Calculated properties

NbSnS3Se in P3m1 | PBE+D3(BJ) | a 3.547 Å | cell parameter along the c axis 11.63 Å
LaNiBP in P4/nmm, (100) surface plane, 12.1 Å film | PBEsol | surface formation energy 1.23 J/m^2